Simulation summary

| crystal | symmetry | system | functional | remark | enthalpy of formation [eV per atom] | observed |
|---|---|---|---|---|---|---|
| ordered Zr0.25Hf0.75O2 | C222, orthorhombic | - | PBE | - | -3.54 | - |
| InGaAl2P3As | Amm2, orthorhombic | ordered Amm2 structure with 50% unlike-atom pairs | PBE | - | -0.43 | - |
| ZrWSe2S2 | P3m1, trigonal | - | PET-OMat-S (machine-learned potential) | doubtful: it includes the strain energy of another functional's geometry | -0.89 | - |
| Zn3Bi2S2Cl8 | C2/m, monoclinic | - | PET-OMAD-S+D3(BJ) (machine-learned potential) | - | -0.97 | - |
| BaBe3O4 | P-62c, hexagonal | - | PBEsol | - | -2.79 | - |
| AuPb2Ge2 | Aea2 | - | r²SCAN | doubtful: it includes the strain energy of another functional's geometry | 0.11 | - |
| ZrNiAl-type YPdAl | - | - | PET-OMat-S (machine-learned potential) | doubtful: it relaxed to a cell whose proportions differ from the given one's by over 8% | -0.88 | - |
| BaFe2HfO6 | P4/mmm, tetragonal | - | r²SCAN+rVV10 | doubtful: it includes the strain energy of another functional's geometry | -2.21 | - |
| Ba2HgZnO4 | P4/mmm, tetragonal | - | PBE+D3 | - | -1.87 | - |
| SbGaN2 | P3m1, trigonal | - | PBE | - | 0.30 | - |
| MgCdCo4O6 | Cm, monoclinic | - | PBEsol | not the ground state | -1.03 | - |
| Mn3AlC | Pm-3m | - | LDA | doubtful: it includes the strain energy of another functional's geometry | -0.05 | - |
| SnSb2Se2Te2 | R3m, rhombohedral | - | LDA+SOC | doubtful: it includes the strain energy of another functional's geometry | -0.21 | - |
| HgGeF6 | P4/mmm, tetragonal | - | PBE+D3(BJ) | - | -1.78 | - |
| CuCo5O8 | F-43m, cubic | - | PBE | doubtful: it includes the strain energy of another functional's geometry | -1.01 | - |
| TiPd4Te6Se4 | P3m1, trigonal | - | rev-vdW-DF2 | - | -0.37 | - |
| KBiPb2O6 | I-42m | - | MACE-MPA-0 (machine-learned potential) | - | -1.14 | - |
| SnPBr | P3m1, trigonal | - | LDA | - | -0.29 | - |
| BaSrZrHfO6 | F-43m, cubic | - | MACE-MPA-0 (machine-learned potential) | - | -3.44 | - |
| CaMg2Br6 | - | freestanding sheet | r²SCAN | doubtful: it includes the strain energy of another functional's geometry | -2.01 | - |
| Ge2SSe | Pmm2 | - | PBE | - | -0.21 | - |
| rhombohedral BaTiO3 | R3m | - | rSCAN | - | -3.42 | BaTiO3 (P4mm): formation enthalpy -1653 kJ/mol (298 K) |
| SnSeO4 | Pnma, orthorhombic | - | r²SCAN+rVV10 | - | -0.97 | - |
| Bi2TaPO8 | Cm, monoclinic | - | PBE | - | -1.82 | - |
| cubic lead hafnate | - | relaxed from Pm-3m | LDA | - | -2.89 | - |
| In2GaAlN4 | P3m1 | P3m1 order with 10% unlike pairs | PBE | doubtful: it includes the strain energy of another functional's geometry | -0.28 | - |
| B2NAs | P-6m2, hexagonal | - | r²SCAN | doubtful: it includes the strain energy of another functional's geometry | 0.63 | - |
| NbPtNi2Si4 | Pm, monoclinic | - | LDA | doubtful: it includes the strain energy of another functional's geometry | -0.45 | - |
| ordered Mg0.4Zn0.6Se | R3m, rhombohedral | - | LDA | - | -0.86 | - |
| Mg2SnSiN4 | Ama2, orthorhombic | - | MACE-MPA-0 (machine-learned potential) | - | -0.73 | - |
| V6AlSb | Pm-3, cubic | - | PBE | - | -0.16 | - |
| Pb2BiTaO6 | P4/mmm | - | PBEsol | - | -1.53 | - |